First-principles data

Cu2GeS4Sr (I-42m) was studied in DFT-r2SCAN, where its centre of gravity of the occupied S 3p states with respect to the top of the valence band equals -4.03 eV. Within r²SCAN+rVV10, Bi2Te3 (P-3m1) is found to have a centre of gravity of the occupied Te 5p states with respect to the top of the valence band of -2.17 eV. Within DFT-r2SCAN, K2Li2NpS4 (C2/m) is found to have a centre of gravity of the occupied S 3p states with respect to the top of the valence band of -1.99 eV. KCrHfS4 (P2/m) was studied in DFT-r2SCAN, where its centre of gravity of the occupied S 3p states with respect to the top of the valence band equals -2.52 eV. As2InKLi (C2/m) was studied in r²SCAN+rVV10, where its centre of gravity of the occupied As 4s states with respect to the top of the valence band equals -10.35 eV, its number of 4p electrons per arsenic atom in filled states equals 4.0 and its centre of gravity of the occupied As 4p states with respect to the top of the valence band equals -2.22 eV. Cl9Cs3Na2U (P-3m1) was studied in r²SCAN+U, where its centre of gravity of the occupied Cl 3p states with respect to the top of the valence band equals -1.85 eV. AcAgCl6Na2 (R3) was studied in r²SCAN+rVV10, where its centre of gravity of the occupied Cl 3p states with respect to the top of the valence band equals -2.17 eV. Within r²SCAN+rVV10, Cl6Te4Zr (P-1) is found to have a centre of gravity of the occupied Cl 3p states with respect to the top of the valence band of -2.23 eV. AuCu2PSe4 (I-42m) was studied in DFT-r2SCAN, where its centre of gravity of the occupied Se 4p states with respect to the top of the valence band equals -4.15 eV. EuMgRb2Sb2 (P-4m2) was studied in r²SCAN+rVV10, where its centre of gravity of the occupied Sb 5s states with respect to the top of the valence band equals -9.03 eV, its number of 5p electrons per antimony atom in filled states equals 4.3 and its centre of gravity of the occupied Sb 5p states with respect to the top of the valence band equals -2.10 eV. ordered InAs0.5P0.5 (P-4m2) was studied in r²SCAN+rVV10, where its centre of gravity of the occupied As 4p states with respect to the top of the valence band equals -2.46 eV, its number of 3p electrons per phosphorus atom in filled states equals 3.8 and its centre of gravity of the occupied P 3p states with respect to the top of the valence band equals -2.72 eV. Within r²SCAN+rVV10, BaPmAgTe3 (Cmcm) is found to have a centre of gravity of the occupied Te 5s states with respect to the top of the valence band of -10.67 eV, a number of 5p electrons per tellurium atom in filled states of 4.9 and a centre of gravity of the occupied Te 5p states with respect to the top of the valence band of -2.16 eV. I4LaRb (C2/c) was studied in r²SCAN+rVV10, where its centre of gravity of the occupied I 5p states with respect to the top of the valence band equals -1.01 eV. KCuPaS3 (Cmcm) was studied in DFT-r2SCAN, where its centre of gravity of the occupied Pa 5f states with respect to the top of the valence band equals -1.26 eV, its number of 3p electrons per sulfur atom in filled states equals 4.7 and its centre of gravity of the occupied S 3p states with respect to the top of the valence band equals -3.99 eV. Bi3BrSe4 (C2/m) was studied in r²SCAN+rVV10, where its centre of gravity of the occupied Br 4p states with respect to the top of the valence band equals -2.27 eV. Within r²SCAN+U, Br5Cs2KPu (Cmc21) is found to have a centre of gravity of the occupied Pu 5f states with respect to the top of the valence band of -0.40 eV, a number of 4p electrons per bromine atom in filled states of 5.6 and a centre of gravity of the occupied Br 4p states with respect to the top of the valence band of -4.72 eV.